tetragonal Mg5La2Sc (I4/mmm, no. 139) by MACE-MPA-0 (machine-learned potential) => bulk modulus 36 GPa
cubic Mn2FeGa (Fm-3m, no. 225), neutral V_{Ga} defect, 32-site supercell by optB86b-vdW => density of states within about 0.4 eV of the Fermi level 1.109 states/eV per atom, spin polarisation near the Fermi level 27.39 %, net spin moment of the cell 51.73 μB, largest spin moment on one atom 2.479 μB
CrCo3, (0001) surface slab, around 8 Å in thickness by GGA-PBEsol (remark: doubtful) => work function 5.17 eV
rhombohedral Ti4VC2N3 (R3m, no. 160), Sn_{Ti} defect (site 1 of 4), 1 in every 16 substituted by SCAN+rVV10 => density of states within about 0.4 eV of the Fermi level 0.378 states/eV per atom
Ga3AlP2As2 (Fmm2), Si substituting for P, 1 in 8 by BEEF-vdW => theoretical widest gap near the Fermi level 1.090 eV, theoretical gap between filled and empty levels 0.000 eV
tetragonal WMo4Si3(101) surface (I4/mcm, no. 140), 8.7 Å thick film by GGA-PBEsol => surface energy 2.59 J/m²
monoclinic thallium carbonate(001) surface (C2/m, no. 12), 12.8 Å thick film by TM => ionization energy 5.48 eV
cubic Ba4SrSn3O12 (Im-3m, no. 229), neutral Sn_{i} defect, 40 atoms per supercell, pure elements as reference by r²SCAN (remark: doubtful: it includes the strain energy of another functional's geometry) => formation energy -1.97 eV
orthorhombic V2WSi6 (C222, no. 21) by r²SCAN => density of states within about 0.4 eV of the Fermi level 0.390 states/eV per atom
tetragonal Ru2CoCu2Al5 (P4mm, no. 99), neutral Al_{Ru} defect (next to 8 Al, 1 Co and 5 Ru), 40 atoms per supercell, pure elements as reference by LDA (remark: doubtful: it includes the strain energy of another functional's geometry) => formation energy 0.47 eV
TiMnCoGe (F-43m), (110) surface, 8.1 Å film by optPBE-vdW => work function 4.51 eV
tetragonal HfAg4Zn5 (P4/mmm, no. 123) by r²SCAN => lattice constant a 3.095 Å, lattice constant c 16.64 Å, density 9.760 g/cm³, mean distance to the nearest neighbour 2.734 Å, shortest distance between two atoms 2.717 Å